Computed values

| Formula | Symmetry | System | Method | Remark | RPBE dissociative adsorption energy of CH4 (adjacent fragments) [eV] |
|---|---|---|---|---|---|
| tetragonal InPt2Ti2(1 0 0) | P4/mbm | - | RPBE | - | 0.01 |
| tetragonal InCu2Yb2(2 0 1) | P4/mbm | - | RPBE | - | 0.64 |
| trigonal Sn2AuPd(10-10) | P-3m1 | - | RPBE | on (10−10), nearest to Pd | 2.12 |
| Pd8Sb | I4/mmm | (301) surface | RPBE | - | 0.72 |
| Pt4TlAs4P2 | Cc | (001) surface | RPBE | on the first side of (001), nearest to Pt | 1.31 |
| rhombohedral ZrHoN2(10-14) | R-3m | - | RPBE | - | 1.06 |
| La2Rh2In | P4/mbm | (201) surface | RPBE | - | 0.47 |
| Pd4P | I422 | (211) surface | RPBE | - | 0.81 |